Computed values

## tetragonal Cu4Pd2Co8NiPt (space group I4/mmm, No. 139)
hybrid DFT (HSE06) results
remark: doubtful: it includes the strain energy of another functional's geometry
E_mix (ref. Cu2PdCo4Ni and Cu2PdCo4Pt, both P4/mmm): 4.370 meV per atom